1. CePbAl₂O₆ (space group R32), -1.2% biaxial strain in the (0001) plane: PBE calculated VBM–CBM gap 0.37 eV
2. Mn₂VNbO₆ (space group R3): MACE-MPA-0 (machine-learned potential) (remark: not the ground state; without LO-TO splitting) highest-frequency Γ mode without LO–TO splitting 706 cm⁻¹
3. InAl4Sb5 (space group Cm): PBEsol ΔEf -0.11 eV per atom
4. Sn6CSi3 (space group Cm): PBEsol N(E) within ~0.2 eV of EF 0.204 states/eV per atom
5. PdAu₃ (space group P6̄m2): PBEsol (remark: doubtful) V/N 16.4 Å^3/atom
6. Mo₃RuPd₂Si₃ (space group P3m1): PBE density 7.547 g/cm3, average distance from each atom to its closest neighbor 2.510 angstrom, a-axis lattice constant 4.011 angstrom, c-axis length 10.84 angstrom, average distance from the Pd site to its 8 nearest neighbors 2.594 angstrom
7. CuPt-ordered GaP₀.₅As₀.₅, +1.5% biaxial strain in the (11-20) plane: PBEsol calculated direct gap Eg,dir 0.684 eV; vs observed: GaP0.5As0.5 (alloy, F-43m): smallest direct gap = 2.04 eV (polycrystal, 1e+17 carriers per cm³, 300 K, electroreflectance)
8. CrVO₂S₂ (space group Cmmm): MACE-MPA-0 (machine-learned potential) G_VRH 51.98 GPa, Hill-averaged Young's modulus 135.4 GPa
9. Mg₂Co₃Ni₃C₂ (space group P4̄m2): r2SCAN N(E) within ~0.2 eV of EF 0.592 states/eV per atom, E − E(Pmmm ordering) 13.34 meV atom⁻¹
10. RuPtPdNi (space group Pmmm), +1.5% shear strain between [001] and [010]: PBE N(E) within ~0.2 eV of EF 1.500 states/eV per atom
11. Ge2Pb5C5 (space group P3m1): PBE (remark: doubtful: it includes the strain energy of another functional's geometry) ΔEf 1.37 eV per atom
12. Cd₂BeSe₃ (space group P3m1): PET-OMAD-S (machine-learned potential) bulk elastic modulus 56 GPa